Simulation summary

When the (001) face of In2Se (Cmcm, #63) (15.0 Å film) is calculated with SOGGA (remark: doubtful: it includes the strain energy of another functional's geometry), the surface energy is 0.3 J m-2.

We ran r²SCAN on the (100) surface of BaCoRhGe2 (I-4m2) (6.1 Å film) and found that its surface energy is 1.2 J m-2.

When the (11-20) face of CrFrSe2 (R-3m, #166) (3.9 Å film) is calculated with HISS (remark: doubtful: it includes the strain energy of another functional's geometry), the surface energy is 0.2 J m-2.

When the (010) surface of Cd5SSe2Te2 (Cm) (8.8 Å film) is calculated with HSE06, the surface energy is 0.3 J m-2.

When the (100) face of BaS3 (Aea2, #41) (10.3 Å film) is calculated with LDA, the surface energy is 0.4 J m-2.

When the (010) surface of Mg2CdZnSe4 (Cm) (6.3 Å film) is calculated with PBEsol, the surface energy is 0.4 J m-2.

When the (11-20) face of ZnCaSbH (R3m, #160) (8.6 Å film) is calculated with PBEsol+D3(BJ) (remark: doubtful: it includes the strain energy of another functional's geometry), the surface energy is 0.8 J m-2.

When the (010) face of Sn2AuCu2Ag (Cmcm, #63) (6.3 Å film) is calculated with r2SCAN+SOC (remark: doubtful: it includes the strain energy of another functional's geometry), the surface energy is 0.6 J m-2.